DFT results

Within r2SCAN meta-GGA, a Ga atom (bonded to 5 O; 3.33 Å from the defect) at an O vacancy holding one H (charge -1; as H on metal; the missing O was bonded to 1 In and 2 Ga; nearest metals Ga at 1.4 Å, Ga at 1.6 Å, In at 2.4 Å, Ga at 2.9 Å and Ga at 3.4 Å) in In-Ga-O in the amorphous phase (In:Ga at. ratio 1:5) (remark: not checked against measurements; a learned potential made the glass; metals trap two of the electrons, and in HSE06 such forms are almost never as stable as charge +1; without the cell's charged background, about 0.2 eV higher per unit of positive charge; with the core hole its sign may differ) is found to have an initial-state ΔBE(Ga 1s) vs. the Ga mean in the defect-free film of -0.83 eV and a defect-induced initial-state shift in the Ga 1s binding energy of the same atom of -0.35 eV. A Ga atom (bonded to 4 O; 3.51 Å from the defect) at an O vacancy holding one H (charge +1; as H on metal; the missing O was bonded to 3 Ga; nearest metals Ga at 1.6 Å, Ga at 2.7 Å, Ga at 3.2 Å, Ga at 3.4 Å and Zn at 3.4 Å) in Ga-Zn-O in the amorphous phase (Ga:Zn at. ratio 2:1) was studied in r2SCAN meta-GGA (remark: not checked against measurements; a learned potential made the glass; without the cell's charged background, about 0.2 eV higher per unit of positive charge; with the core hole its sign may differ), where its initial-state ΔBE(Ga 1s) vs. the Ga mean in the defect-free film equals 0.01 eV and its defect-induced initial-state shift in the Ga 1s binding energy of the same atom equals 0.07 eV.